Calculated properties

DFT-PBEsol predicts that the Ag₂Pd (100) surface [C2/m] (6.9 Å film) has a surface energy σ of 1.2 J/m^2. PET-OMAD-S (machine-learned potential) gives the Al₃GaPAs₃ (010) surface [Cm] (8.0 Å film) a surface energy σ of 0.8 J/m^2. MS2 predicts that the AlRu₂Nb (110) surface [P4/mmm] (4.3 Å film) (remark: doubtful: it includes the strain energy of another functional's geometry) has a surface energy σ of 2.6 J/m^2. Experimentally, Cu (Fm-3m) has a mean surface energy of 1.6 J/m² (solid just below melting point, approximate). SevenNet-0 (machine-learned potential) gives the hcp copper (0001) surface [P6₃/mmc] (10.3 Å film) a surface energy σ of 1.3 J/m^2. DFT (LDA) gives the ZnSb₂ (001) surface [Pa-3] (9.8 Å film) a surface energy σ of 0.4 J/m^2. MACE-MPA-0 (machine-learned potential) gives the Mo₃Nb₂ (100) surface [C2/m] (13.0 Å film) a surface energy σ of 3.0 J/m^2. PBE+D3(BJ) predicts that the CuPt-ordered GaInSb₂ (11-20) surface (4.5 Å film) (remark: doubtful: it includes the strain energy of another functional's geometry) has a surface energy σ of 0.5 J/m^2. DFT-PBE predicts that the (11-20) surface of AuNiSb2 [P-3m1] (6.3 Å film) has a surface energy σ of 0.7 J/m^2. PET-MAD-S 1.6+D3(BJ) (machine-learned potential) gives the (10-10) surface of InAlO3 [P63/mmc] (5.6 Å film) a surface energy σ of 1.2 J/m^2. DFT (LDA) predicts that the BiInIr (110) surface [F-43m] (4.6 Å film) has a surface energy σ of 0.9 J/m^2. PET-OMat-S (machine-learned potential) gives the NiPd₂IrGe₂ (001) surface [P-4m2] (6.4 Å film) a surface energy σ of 1.1 J/m^2. When Ag (Fm-3m) is measured, the mean surface energy is 1.14 J/m² (crystal-vapor). DFT (LDA) predicts that the hcp metallic silver (0001) surface (4.7 Å film) has a surface energy σ of 1.1 J/m^2. DFT-PBEsol gives the PtZrSi (001) surface [Pnma] (18.8 Å film) a surface energy σ of 2.6 J/m^2. SevenNet-l3i5 (machine-learned potential) gives the CsSeO₄ (001) surface [I4₁/amd] (10.9 Å film) a surface energy σ of 0.1 J/m^2. SevenNet-l3i5 (machine-learned potential) predicts that the AlInN₂ (11-20) surface [P3m1] (6.7 Å film) has a surface energy σ of 1.2 J/m^2. DFT-PBEsol gives the GaNaTe₂ (101) surface [I4/mcm] (7.8 Å film) a surface energy σ of 0.4 J/m^2. PET-OMAD-S (machine-learned potential) predicts that the In₂Sc₃N₅ (100) surface [C2/m] (4.6 Å film) has a surface energy σ of 2.4 J/m^2. DFT (LDA) predicts that the In₂SiS (11-20) surface [R3m] (6.4 Å film) has a surface energy σ of 0.6 J/m^2. DFT (LDA) predicts that the NiPdFe (010) surface [Imm2] (5.3 Å film) (remark: doubtful: it includes the strain energy of another functional's geometry) has a surface energy σ of 2.7 J/m^2. DFT (LDA) predicts that the Pt₃Sc₂Si₂ (010) surface [Pbam] (13.1 Å film) (remark: doubtful: it includes the strain energy of another functional's geometry) has a surface energy σ of 2.1 J/m^2. DFT (r2SCAN) gives the Ru₂WZr₃Si₃ (010) surface [Amm2] (17.7 Å film) (remark: doubtful: it includes the strain energy of another functional's geometry) a surface energy σ of 2.6 J/m^2. DFT-PBEsol predicts that the VSc₂ (11-20) surface [P-6m2] (4.7 Å film) has a surface energy σ of 1.5 J/m^2. As measured, Pd (fcc, Fm-3m) has a mean surface energy of 2.1 J/m². DFT (LDA) predicts that the (110) surface of Pd [Fm-3m] (5.5 Å film) has a surface energy σ of 2.4 J/m^2. r2SCAN+rVV10 gives the zinc-blende aluminium arsenide (110) surface (8.1 Å film) (remark: doubtful: it includes the strain energy of another functional's geometry) a surface energy σ of 1.0 J/m^2. PET-MAD-S 1.6 (machine-learned potential) gives the AuIrRb₄C₄ (11-20) surface [P-3m1] (5.5 Å film) a surface energy σ of 0.2 J/m^2. MACE-MPA-0+D3(BJ) (machine-learned potential) gives the BiSi₂NbO₈ (100) surface [I-4m2] (6.9 Å film) a surface energy σ of 0.7 J/m^2. vdW-DF-cx predicts that the AlSc₂N₃ (010) surface [C2/c] (9.3 Å film) (remark: doubtful: it includes the strain energy of another functional's geometry) has a surface energy σ of 3.0 J/m^2. DFT-PBEsol gives the tantalum(III) nitride (10-10) surface [P-62m] (7.5 Å film) a surface energy σ of 3.0 J/m^2. PET-OMat-S (machine-learned potential) gives the CuSr₂O₂Br₂ (100) surface [I4/mmm] (6.0 Å film) a surface energy σ of 0.9 J/m^2. DFT-PBE predicts that the β1-trinickel silicide (111) surface (8.1 Å film) has a surface energy σ of 1.9 J/m^2. DFT (LDA) gives the (100) surface of FeB-type TiSi [Pnma] (6.5 Å film) (remark: doubtful: it includes the strain energy of another functional's geometry) a surface energy σ of 2.8 J/m^2. r2SCAN+rVV10 predicts that the AlGaO₃ (010) surface [Cc] (5.6 Å film) (remark: doubtful: it includes the strain energy of another functional's geometry) has a surface energy σ of 1.3 J/m^2.